Task: estimate the r²SCAN result for the H_i–Si_Ge center in diamond-cubic Ge in Fd-3m, No. 227 (at the measured lattice, charge -1, C3v symmetry, atom: the defect's H, with 1 Si as neighbours) (remark: the cell may be too small).
Answer: on-site IFC along the stiffest principal axis (rest of the lattice fixed) 9.76 eV/Å², second-largest eigenvalue of the single-atom Hessian (all other atoms frozen) 2.46 eV/Å², self-force constant along the softest principal axis with the rest of the lattice frozen 2.45 eV/Å² and ΔZPE (H − D, harmonic approximation) 58 meV

Task: estimate the ωB97M-V//ωB97X-D3(BJ) result for gaseous WCp2H⁻ (anion of: bis(cyclopentadienyl)hydridotungsten).
Answer: ground-state 2S + 1 value 1

Task: estimate the r2SCAN+rVV10 result for Ba/Mo co-doped tetragonal ZrO2 (P42/nmc) with 6.25% Ba and 6.25% Mo on the cation sites (zero pressure, one Zr28Ba2Mo2O64 SQS) (remark: not checked against measurements; the tetragonal cell is distorted, and is tetragonal only on average).
Answer: shortest pseudocubic lattice parameter 5.139 Å, intermediate edge length of the pseudocubic cell 5.170 Å and longest edge of the pseudocubic cell 5.249 Å

Q: What does HSE give for a Si_3≡C• defect near the interface of SiO2 on the polar faces of 4H-SiC (0.8 Å into the 4H-SiC from interface 2, the C face, (000-1), of 4H-SiC against SiO2, total charge 0, reaction: C-H → bare C + H in a nearby bond) (remark: one path at one site in one model; this method missed its lab check)?
A: The E_a (forward) is 3.60 eV, the activation energy of the reverse reaction is 0.32 eV and the reaction energy (negative = exothermic) is 3.27 eV.

Task: estimate the r2SCAN+rVV10 result for single Rh atom on freestanding 1T-HfSe2 monolayer with one Se vacancy in the top Se layer (as adsorbed, incident from above) (remark: the spin state depends on the k-mesh).
Answer: site-projected moment of Rh (Hirshfeld scheme) 0.02 μ_B and spin moment of the whole cell (N↑ − N↓) 1 μ_B

Task: estimate the ωB97M-V//ωB97X-D3(BJ) result for the process (CF3)2CO(g) + e⁻ → CF3C(O)CF2(g) + F⁺(g) + 2e⁻ (parent molecule: hexafluoroacetone).
Answer: thermodynamic energy threshold E_thr at 0 K 22.14 eV

Task: estimate the LAK on r2SCAN geometries result for an O atom (bonded to 1 In and 3 Zn; 2.80 Å from the defect) at interstitial H (charge +1; as a hydroxyl; nearest metals Zn at 2.3 Å, Zn at 2.4 Å, Zn at 2.5 Å, Zn at 2.6 Å and Zn at 2.7 Å) in amorphous In-Zn oxide (In:Zn = 1:3) (remark: such values missed their lab check; a learned potential made the glass; the sign means little, as η is near 1).
Answer: nuclear quadrupole coupling constant C_Q of ¹⁷O -0.95 MHz

Q: What does r2SCAN on r2SCAN+rVV10 geometries give for a Cl atom (bonded to Hf) of intact adsorbed HfCl4 on bare W(110) (coverage 0.88 per nm²) (remark: a charge-transfer final state, so the main line may lie higher)?
A: The final-state Bader charge of Cl, including the core-hole charge is 0.03 e and the adsorbate's uptake of Bader electrons in response to core ionisation (overstates the charge transfer) is 0.69.

Q: What does HSE06-D3(BJ)//r2SCAN+rVV10 with a ωB97M-V cluster correction give for the etch step (*Si)SiBr3 + Br(g) → *Si• + SiBr4(g) (Br• breaking the last Si-Si back bond) on H-terminated Si(111) with one H per top-layer Si atom (lateral cell area of 1.15 nm²) (remark: not checked against measurements; its electronic state is in doubt; without the halogen atom's spin-orbit coupling)?
A: The reaction energy to the adsorbed products, referenced to the separated reactants, excluding desorption is -1.09 eV.

Task: estimate the scalar-relativistic PBE0 result for the S + Os system (two neutral atoms in free space) (state: lowest found, energy reference: free atoms) (remark: not checked against measurements; lacks spin-orbit coupling, which matters here).
Answer: interaction potential at an internuclear distance of 1.6 Å 1.755 eV, interaction potential at an internuclear distance of 1.8 Å -2.833 eV and interaction potential at an internuclear distance of 2 Å -4.294 eV

Q: What does PBE0-D3(BJ)/SMD//B3LYP-D4 give for Ga-P bond oxidation in an aqueous medium with HO2⁻ as the oxidant (GaP represented by a Ga(OH)2(H2O)-PH2 cluster) (1 M etchant, +3 explicit H2O, multi-step oxidation) (remark: this method missed its lab check; the change with temperature is unreliable; B3LYP-D4 and ωB97M-V disagree, so the saddle may be misplaced; the metal has fewer neighbors than in many solids, so may react far more easily than its film; the metal may hold too few waters; ωB97M-V's barriers on metals are below measured ones)?
A: The log10 of the per-bond transition state theory rate in s⁻¹ at 80 °C in 1 M etchant is -0.1.

Q: What does r2SCAN+rVV10 give for one CO2 molecule in amorphous SiO2 with one OH group to six Si (modelled as Si36O75H6) (remark: not checked against measurements; the glass is a bond-switching model; in some cells a lower path may be missing)?
A: The median permeation activation energy E_P (5 cells, maximum along the most favorable pathway through the glass, measured from the free gas) is 0.46 eV, the permeation barrier including zero-point energy, from the gas phase to the top of the easiest path through the glass (median over 5 cells) is 0.50 eV, the activation energy for diffusion, from the most stable site to the top of the easiest path through the glass (median of 5 cells) is 0.94 eV and the diffusion activation barrier E_D with zero-point vibrational energy (deepest well to the highest point on the easiest path through the amorphous matrix, median for 5 cells) is 0.95 eV.

Q: What does HSE06+rVV10 on r2SCAN+rVV10 geometries give for lone rhodium adatom on suspended monolayer graphene with a subnanometre one-ring pore (six C atoms removed) whose 6 edge atoms are each capped by one fluorine atom (remark: the same calculation in r2SCAN+rVV10 missed its lab check)?
A: The E_TS − E_free atom for penetration through the sheet is 0.21 eV and the energy of the penetration transition state referenced to the adatom on the pristine sheet is 1.48 eV.

Q: What does r2SCAN ΔSCF give for an In atom (neighbours O at 2.09, 2.12, 2.14, 2.24, 2.28 and 2.60 Å; nearest metal Zn at 3.12 Å) in non-crystalline InGaZnO4 (quenched structure 2, no defects) (remark: not checked against measurements; a learned potential made the glass)?
A: The In 3d binding energy relative to the average for indium in the defect-free film is -0.23 eV.

Task: estimate the BEEF-vdW on rescaled rev-vdW-DF2 geometries result for Al_Mo in the first atomic plane of stepped Mo(321) (remark: the same calculation in rev-vdW-DF2 missed its lab check on pure metals).
Answer: E_f(Al_Mo) with respect to solid Al and Mo -1.41 eV and segregation energy E_seg with respect to the same type of site at a depth of 4.0 Å (negative if this site is favoured) -0.88 eV

Q: What does ωB97M-V//ωB97X-D3(BJ) give for the gas-phase dissociation Si(OH)(OtBu) → Si(OtBu) + OH (remark: not checked against measurements)?
A: The BDE at 0 K is 5.37 eV.

Task: estimate the PBEsol ΔSCF on r2SCAN+rVV10 geometries result for a C atom (in C4H13N2OZr; bonded to 3 H and N; C-N 1.47 Å; one of 3 alike) of the adsorbed product of the step O-Zr(NMe2)3* + H2O → O-Zr(NMe2)2(OH)* + HNMe2 (earlier: Zr(NMe2)4 binds at O-H and loses NMe2 as HNMe2) on α-cristobalite SiO2(101) with 4.9 Q³ silanols/nm² (adsorbed at an areal density of 0.61/nm²) (remark: not checked against measurements; the product may have lower forms).
Answer: C 1s XPS chemical shift referenced to carbon bonded to 3 H and N in gaseous tetrakis(dimethylamido)zirconium(IV) 0.05 eV

Task: estimate the r2SCAN + Boltzmann transport with a constant mean free path result for Lu5In3 in P63/mcm, No. 193 (geometry optimized at the r²SCAN level) (remark: not checked against measurements; a lower, magnetic state may exist).
Answer: three-axis average of the transverse orbital MR at a field-mean free path product of 100 T nm 4.0 %, three-axis average of the transverse orbital MR at a field-mean free path product of 1000 T nm 98 %, longitudinal Lorentz-force magnetoresistance Δρ/ρ_0 (three-axis mean, B × mean free path = 100 T nm) 1.8 % and longitudinal Lorentz-force magnetoresistance Δρ/ρ_0 (three-axis mean, B × mean free path = 1000 T nm) 28 %

Task: estimate the RPBE//rev-vdW-DF2 result for CH3N(CH3)CH2CHN(CH3)CH3 adsorbed on Ni-terminated δ-Ni2Si(100) (axes b < a < c) (remark: the same calculation in rev-vdW-DF2 missed its lab check).
Answer: E_f [CH4(g)/NH3(g)/H2(g) reference] 7.04 eV

Q: What does LAK on r2SCAN geometries give for an H atom (of a hydroxyl; nearest O at 0.982 and 1.84 Å; its O has In at 2.16 Å (which has 5 O), In at 2.18 Å (5 O)) at an O vacancy holding two H (charge +2; as one H on metal and a hydroxyl; the missing O was bonded to 3 In and 1 Ga; nearest metals In at 2.2 Å, In at 2.2 Å, In at 2.3 Å, Ga at 2.4 Å and In at 3.1 Å) in amorphous mixed oxide of indium, gallium and zinc in the atomic proportions 4:1:1 (remark: such values missed their lab check, which had only other elements; a learned potential made the glass)?
A: The NQCC C_Q for ²H is 0.237 MHz and the η (EFG) is 0.10.

Q: What does ωB97X-D3(BJ) give for the product complex of the gas-phase abstraction TiBr4 + SiH3 → TiBr3 + SiH3Br (doublet)?
A: The Ti–Br distance (bond broken in the reaction) is 2.59 Å, the Ti-Br Mayer bond order (bond broken by the reaction) is 0.49, the silicon–bromine distance for the bond that the reaction forms is 2.28 Å and the Mayer bond order (MBO) of the Si–Br bond created during the reaction is 0.91.

Task: estimate the LAK on r2SCAN geometries result for an O atom (neighbours Zn at 1.94 Å (which has 4 O), Zn at 1.97 Å (5 O), Zn at 2.02 Å (4 O), In at 2.13 Å (4 O); 3.2 Å from the defect) at an O vacancy (charge +1; the missing O was bonded to 1 In, 1 Ga and 1 Zn; nearest metals In at 2.1 Å, Ga at 2.2 Å, Zn at 2.4 Å, Zn at 3.2 Å and Ga at 3.2 Å) in amorphous mixed oxide of indium, gallium and zinc in the atomic proportions 1:3:6 (remark: a learned potential made the glass; it may ionize in a larger cell; this form is never the stable one in HSE06).
Answer: N_s↑ − N_s↓ in the atom's PAW sphere 0.005 electrons and p spin population ρ_p inside the atom's PAW sphere 0.036 electrons

Task: estimate the r2SCAN+rVV10//rev-vdW-DF2 result for the reaction IrF* → Ir* + F* on Ir(211) precovered with 5.5 H per nm² (1.09 nm² cell) (remark: the same calculation in rev-vdW-DF2 missed its lab check on clean surfaces' barriers).
Answer: E_a from the adsorbed reactant 1.02 eV, reverse reaction barrier with respect to separately adsorbed products 0.22 eV and ΔE_a,app (covered − clean), with gas-phase reference states 0.84 eV

Task: estimate the r2SCAN+rVV10//rev-vdW-DF2 result for the *Al(N(CH3)2)2 + *CoCl2 → *Al(N(CH3)2)2Cl + *CoCl step over the Al–Co-terminated CoAl (110) facet (remark: this method puts whole depositions too far uphill; the energy of spin polarization is rev-vdW-DF2's; the program warned about an electronic state; the slab's lower magnetic state isn't used).
Answer: ΔE_rxn (species adsorbed separately) -0.35 eV

Task: estimate the PBE0-D3(BJ) on r2SCAN+rVV10 geometries result for one H2O molecule in carbon-doped oxide (SiCOH) with one CH3 for every three Si (amorphous Si30C10O55H30 model) (diffusion bottleneck in a single cell, its center 1.86 Å from the closest atom of the guest-free glass, closest contact d(H–O) = 1.91 Å) (remark: not checked against measurements; the glass is a bond-switching model).
Answer: E_a for permeation (highest transition state on the easiest route through the glass vs. the free gas) -0.14 eV and migration barrier from the lowest-energy site to the highest saddle point on the most favorable path through the glass 0.36 eV

Task: estimate the GGA-PBEsol result for wurtzite AlN with Ca on 16.7% of the cation sites and Zr on 16.7% of the cation sites ((0001) film at -3% biaxial strain, one quasi-random Al32Ca8Zr8N48 cell, single domain) (remark: not checked against measurements).
Answer: e33 1.15 C/m², e31 -0.90 C/m², e15 -0.62 C/m² and effective thin-film piezoelectric coefficient e31,f -1.42 C/m²

Task: estimate the optB88-vdW//rev-vdW-DF2 result for *CCHCHCCHO + *O → *CCHCHCCO + *OH on Rh(211) (remark: the same calculation in rev-vdW-DF2 missed its lab check).
Answer: activation energy E_a (reference: reactants adsorbed separately) 1.53 eV

Q: What does r2SCAN+rVV10 give for Ga2Cl6 on the hydroxylated (0001) face of alpha-phase Al2O3 bearing 15.3 bridging OH nm⁻² (adsorbed as the whole molecule, 0.73 per square nanometre) (remark: partly dissociated, with a bond stretched by over 18%; at best metastable, as a reacted form is lower in r2SCAN+rVV10)?
A: The total Bader charge summed over the adsorbate atoms, net of nuclear charge is -0.17 e and the change in vacuum level on adsorption is 2.52 eV.

Q: What does transition-state theory on HSE06-D3(BJ)//r2SCAN+rVV10 give for tricarbonyl(cycloheptatriene)molybdenum adsorbed on a full inhibitor layer of acetylacetone (enol) (bound by Hacac + NH2* → C5H7O2* + NH3; 3.4 per nm²) on amorphous Si3N4 surface with 4.3 NH2 nm⁻² and 4.3 NH nm⁻² (in-plane cell area 1.16 nm², pressure of the gas 10 Pa) (remark: not checked against measurements; one patch of a glass that a learned potential made; the slab has a lower form; with estimated vibrations)?
A: The lg θ_eq for molecular adsorption at 250 °C, with no reactions considered is -8.6.

Task: estimate the RPBE result for PtAl2 in Fm-3m, No. 225 (C1 (fluorite) structure, fully relaxed tensile deformation in the [111] direction).
Answer: true tensile stress at 1% strain 1.18 GPa, true tensile stress at 2.5% strain 2.74 GPa, true tensile stress at 5% strain 5.33 GPa, true tensile stress at 7.5% strain 7.64 GPa, true tensile stress at 10% strain 9.56 GPa and true tensile stress at 12.5% strain 10.9 GPa

Q: What does r2SCAN+rVV10 give for In_3 cluster on the clean GaN(10-10) surface (energetically preferred 3D or upright adsorption geometry)?
A: The shortest intracluster In–In distance is 2.94 Å, the shortest distance to a surface N atom is 2.24 Å, the Σq_Bader over the cluster atoms is 0.78 e, the net spin magnetization of the cluster by Hirshfeld partitioning is 0.6 μ_B and the adhesion energy relative to the free cluster frozen in its supported geometry (positive = bound) is 3.49 eV.

Task: estimate the HSE result for interstitial H near the a-Al2O3/a-SiO2 interface (depth of 3.5 Å in amorphous SiO2 from interface 2, 1 O neighbor(s) in charge state +1, 2 Al neighbor(s) in charge state -1) (remark: one site in one model; not converged with the cell's size; its depth differs with its charge; this method missed its lab check; includes rebonding).
Answer: ΔQ (+1/-1) 16.9 amu^½ Å